DFT results

## CuSn2 (space group I4/mcm, no. 140), on the lattice of AgSn2
PET-OMAD-S (machine-learned potential) results
remark: without LO-TO splitting
top zone-centre optical mode: 100 1/cm

## BaSrAuAs (space group F-43m, no. 216)
PBEsol results
CBM effective mass: 0.12 m0

## In3BP4 (space group P-4m2)
TM results
cell volume per atom: 21.3 A^3/atom

## NaGaGeSeS3 (space group P1)
PBEsol results
static dielectric constant κ: 8.5

## Hf2TaSn (space group Ama2, no. 40)
mBEEF results
average DOS within approximately ±0.4 eV of the Fermi level: 1.104 states/eV per atom
energy of mixing ΔE_mix (reference states: Hf3Sn and Ta3Sn, both in space group Pm-3n): 43.36 meV atom⁻¹

## BaLaCuSe3 (space group Cmcm), on the lattice of BaYCuSe3
HSE06 results
computed direct gap Eg,dir: 2.137 eV

## FrRbAg2Te2 (space group P-3m1)
PET-MAD-S 1.6+D3(BJ) (machine-learned potential) results
formation energy: -0.72 eV/atom

## CuInBr4 (space group I-4, no. 82)
PBEsol results
remark: doubtful
⟨ε∞⟩: 4.434
long-wavelength refractive index n∞ averaged over polarisation directions: 2.106

## MoSi2-type Au2Al (space group I4/mmm, no. 139), +0.8% uniaxial strain along [110]
PBEsol results
cell volume per atom: 16.2 A^3/atom

## Na2InGaSe4 (space group I-4, no. 82)
r2SCAN+D3(BJ) results
remark: doubtful: it includes the strain energy of another functional's geometry
formation energy: -1.00 eV/atom

## TiNbZn2 (space group P4/mmm, no. 123)
PBEsol results
K0: 142 GPa

## HfSSe (space group P3m1), at 0.5 GPa
r2SCAN+D3(BJ) results
lattice parameter a: 3.682 Å
c-axis lattice parameter: 17.92 Å
density ρ: 6.854 g/cm^3
average nearest-neighbour interatomic distance: 2.594 Å
shortest S nearest-neighbour distance: 2.537 Å
d_max from S to its first coordination shell: 2.551 Å

## InAl3P2As2 (space group Cmm2, no. 35)
PBEsol results
formation energy: -0.42 eV/atom

## Y3CoZn2 (space group P4/mmm)
HSE06 results
K0: 63 GPa

## OsPdBi (space group F-43m)
PBEsol+SOC results
formation energy: 0.90 eV/atom

## AgLaCuGa2 (space group I-4m2)
PBEsol results
average DOS within approximately ±0.2 eV of the Fermi level: 0.566 states/eV per atom
polycrystalline shear modulus in the Voigt-Reuss-Hill approximation: 31.73 GPa
E_VRH: 85.32 GPa
elastic tensor component C11: 147.2 GPa
elastic tensor component C12: 46.06 GPa
elastic tensor component C13: 79.26 GPa

## LaAuSe2 (space group Pnnm)
r2SCAN results
remark: without LO-TO splitting
top zone-centre optical mode: 227 1/cm

## Y3Bi5O4 (space group C2, no. 5)
HSE06 results
cell volume per atom: 24.6 A^3/atom

## MgZrN2 (space group R-3m), -1% biaxial strain in the (0001) plane
PET-OMat-S (machine-learned potential) results
total energy per atom referenced to zero strain: 3.536 meV atom⁻¹
avg. in-plane stress (+ = tension): -4.920 GPa

## Zn5Ge (space group C2/m, no. 12), on the lattice of Pd5Ge
HSE03 results
computed Eg: 0.00 eV

## Li2ZrO3 (space group Cmmm, no. 65)
HSE06 results
lattice parameter a: 4.192 Å
b-axis length: 9.505 Å
c-axis lattice parameter: 3.220 Å
density ρ: 3.963 g/cm^3
average nearest-neighbour interatomic distance: 1.978 Å
expt.: Li2ZrO3 (C2/c): density = 4.15 g/cm³ (298 K, theoretical density)

## LiCu6In (space group P-6m2, no. 187)
PET-OMAD-S (machine-learned potential) results
K0: 112 GPa

## In3AsS3 (space group Cm, no. 8)
HSE06 results
computed direct gap Eg,dir: 1.253 eV

## V5Ir (space group Cmmm, no. 65)
SevenNet-0 (machine-learned potential) results
remark: without LO-TO splitting
top zone-centre optical mode: 232 1/cm